Computed values

BiIn2Te4 [No. 126]
functional: r2SCAN+rVV10
vibrational free energy (50 K): 16 meV/atom
vibrational free energy (100 K): 7 meV/atom
vibrational free energy (200 K): -26 meV/atom
vibrational free energy (298 K): -70 meV/atom
vibrational free energy (600 K): -251 meV/atom
vibrational free energy (1000 K): -550 meV/atom

NaZnP [P4/nmm]
functional: r2SCAN + SOC
remark: The undoped crystal's own electrons and holes change the coefficient by 10 μV/K or more up to 10¹⁸ per cm³ at 900 K, and the second set's often at heavier doping and lower temperature too. Those values hang on the gap, and on giving electrons and holes the same relaxation time. r2SCAN usually makes a gap too narrow. HSE06 gives these bands a gap of 1.75 eV
undoped conductivity over relaxation time (600 K): 9.4e-05 ×10¹⁸ per Ω m s
undoped conductivity over relaxation time (900 K): 0.0085 ×10¹⁸ per Ω m s